Computed values

Calculations on single Cu atom on freestanding 1H-phase NbS2 monolayer with two S vacancies on opposite faces at nearest sites with rev-vdW-DF2 (remark: the same calculation in r2SCAN+rVV10 missed its lab check) yield a maximum binding energy over all sites, relative to the free atom (positive = bound) of 3.51 eV, an E_TS − E_free atom for penetration through the sheet of -2.28 eV, an energy change on moving one Cu atom from the bulk to its most stable site of 0.09 eV, a transition-state energy of through-layer migration, bulk copper as reference of 1.31 eV, a most favourable site energy, adatom on the perfect sheet taken as zero of -0.20 eV and a ΔE_TS for passing through the sheet (ref. adatom on pristine sheet) of 1.02 eV. With rev-vdW-DF2 on r2SCAN+rVV10 geometries, we obtain for one V atom on free-standing monolayer 1H-WSe2 with two Se vacancies, one in each face and as close as they can be (remark: the same calculation in r2SCAN+rVV10 missed its lab check) a maximum binding energy over all sites, relative to the free atom (positive = bound) of 3.81 eV, an E_TS − E_free atom for penetration through the sheet of -2.09 eV, a most favourable site energy, adatom on the perfect sheet taken as zero of -2.05 eV and a ΔE_TS for passing through the sheet (ref. adatom on pristine sheet) of -0.32 eV. With r2SCAN+rVV10 on rev-vdW-DF2 geometries, we obtain for single Ir atom on S-deficient freestanding monolayer 1H-TaS2, one S atom removed from the top surface (remark: this method missed its lab check; noisy, as this method makes the sheet falsely magnetic) a maximum binding energy over all sites, relative to the free atom (positive = bound) of 6.66 eV, an E_TS − E_free atom for penetration through the sheet of -4.11 eV, a most favourable site energy, adatom on the perfect sheet taken as zero of -1.51 eV and a ΔE_TS for passing through the sheet (ref. adatom on pristine sheet) of 1.04 eV. With HSE06+rVV10 on r2SCAN+rVV10 geometries, we obtain for one Al atom on a free-standing 1H-MoSe2 sheet missing one complete MoSe_6 trigonal prism (remark: the same calculation in r2SCAN+rVV10 missed its lab check; the empty opening is metastable) a maximum binding energy over all sites, relative to the free atom (positive = bound) of 6.07 eV and a most favourable site energy, adatom on the perfect sheet taken as zero of -4.59 eV. Calculations on the substitutional Cl-F pair (both on Cu sites) in copper (Fm-3m) (periodic simulation cell of 108 sites) with r²SCAN (remark: this method missed its lab check on indium's pairs in Cu and Ag; the two sharing one site, which wasn't tried, may be lower) yield a maximum binding energy among the configurations examined (attraction positive) of 0.825 eV. With rev-vdW-DF2 on r2SCAN+rVV10 geometries, we obtain for one Sr atom on free-standing pristine monolayer 1H-MoSe2 (remark: the same calculation in r2SCAN+rVV10 missed its lab check) a maximum binding energy over all sites, relative to the free atom (positive = bound) of 1.00 eV and an E_TS − E_free atom for penetration through the sheet of 4.11 eV. Calculations on isolated Zr atom on a suspended pristine 1T-SnS2 monolayer with HSE06+rVV10 on r2SCAN+rVV10 geometries (remark: the same calculation in r2SCAN+rVV10 missed its lab check; may not be converged) yield a maximum binding energy over all sites, relative to the free atom (positive = bound) of 8.49 eV and an E_TS − E_free atom for penetration through the sheet of -5.02 eV. Calculations on one Sn atom on free-standing monolayer 1H-WSe2 with two Se vacancies, one in each face and as close as they can be with rev-vdW-DF2 on r2SCAN+rVV10 geometries (remark: the same calculation in r2SCAN+rVV10 missed its lab check) yield a maximum binding energy over all sites, relative to the free atom (positive = bound) of 2.83 eV, an E_TS − E_free atom for penetration through the sheet of 0.25 eV, a most favourable site energy, adatom on the perfect sheet taken as zero of -1.86 eV and a ΔE_TS for passing through the sheet (ref. adatom on pristine sheet) of 1.22 eV. Calculations on single Cd atom on freestanding pristine graphene with HSE06+rVV10 on r2SCAN+rVV10 geometries (remark: the same calculation in r2SCAN+rVV10 missed its lab check) yield a maximum binding energy over all sites, relative to the free atom (positive = bound) of 0.18 eV and an E_TS − E_free atom for penetration through the sheet of 13.32 eV. Calculations on single Bi atom on free-standing monolayer 1H-MoSe2 with a single Mo vacancy with r2SCAN+rVV10 (remark: this method missed its lab check) yield a maximum binding energy over all sites, relative to the free atom (positive = bound) of 3.49 eV, an E_TS − E_free atom for penetration through the sheet of -1.20 eV, an energy change on moving one Bi atom from the bulk to its most stable site of -0.95 eV, a transition-state energy of through-layer migration, bulk bismuth as reference of 1.35 eV, a most favourable site energy, adatom on the perfect sheet taken as zero of -3.16 eV and a ΔE_TS for passing through the sheet (ref. adatom on pristine sheet) of -0.87 eV. With r2SCAN+rVV10, we obtain for Hf adatom on free-standing 1L 1H-WS2 with a V_W + 3V_S defect complex of adjacent sites, cut from the upper face (remark: this method missed its lab check) a maximum binding energy over all sites, relative to the free atom (positive = bound) of 8.84 eV, an energy change on moving one Hf atom from the bulk to its most stable site of -2.15 eV and a most favourable site energy, adatom on the perfect sheet taken as zero of -6.67 eV. Calculations on isolated In atom on a suspended pristine 1T-ZrS2 monolayer with RPBE on r2SCAN+rVV10 geometries (remark: the same calculation in r2SCAN+rVV10 missed its lab check) yield a maximum binding energy over all sites, relative to the free atom (positive = bound) of 1.99 eV. Calculations on one Al adatom on free-standing monolayer 1H-MoS2 with one Mo replaced by Nb with r2SCAN+rVV10 (remark: this method missed its lab check) yield a maximum binding energy over all sites, relative to the free atom (positive = bound) of 3.51 eV, an E_TS − E_free atom for penetration through the sheet of 1.45 eV, an energy change on moving one Al atom from the bulk to its most stable site of 0.23 eV, a transition-state energy of through-layer migration, bulk aluminum as reference of 5.19 eV, a most favourable site energy, adatom on the perfect sheet taken as zero of -1.93 eV and a ΔE_TS for passing through the sheet (ref. adatom on pristine sheet) of 3.03 eV. With rev-vdW-DF2 on r2SCAN+rVV10 geometries, we obtain for one Sn atom on free-standing monolayer 1H-MoS2 with a vacancy of one Mo and all its six S neighbours (remark: the same calculation in r2SCAN+rVV10 missed its lab check; the empty opening is metastable) a maximum binding energy over all sites, relative to the free atom (positive = bound) of 7.45 eV and a most favourable site energy, adatom on the perfect sheet taken as zero of -6.24 eV. With rev-vdW-DF2 on r2SCAN+rVV10 geometries, we obtain for single Bi atom on suspended graphene with a one-ring pore (six C atoms removed) and O substituted at its 6 rim sites (remark: the same calculation in r2SCAN+rVV10 missed its lab check) a maximum binding energy over all sites, relative to the free atom (positive = bound) of 0.22 eV and a most favourable site energy, adatom on the perfect sheet taken as zero of -0.04 eV. Calculations on Re/1H-MoS2 free-standing monolayer with two adjacent top-face S monovacancies (one Re atom) with HSE06+rVV10 on r2SCAN+rVV10 geometries (remark: the same calculation in r2SCAN+rVV10 missed its lab check; a second code binds it more weakly; a lower state that displaces an atom of the sheet isn't counted) yield a maximum binding energy over all sites, relative to the free atom (positive = bound) of 4.79 eV.